Simulation summary

[transition-state theory on optB88-vdW//r²SCAN+rVV10 (no better than guessing on published processes)] model Mo native-oxide surface (amorphous MoO3, 4.1 OH sites/nm²) with respect to amorphous HfO2 (6.7 OH sites/nm²), initial uptake of MoO2Cl2 after the inhibitor butanethiol (100 Pa; a layer with a one-molecule gap in each cell wherever it stays), gas-phase precursor at a pressure of 10 Pa (remark: r2SCAN+rVV10 missed its lab check on sticking probabilities; first steps on ideal surfaces, not a film's selectivity; one patch of a glass that a learned potential made; this approach missed its lab check on selectivity; uptake on oxidised Mo is rough): orders of magnitude in uptake-rate ratio, oxidized Mo over HfO2, at 250 °C = -2.5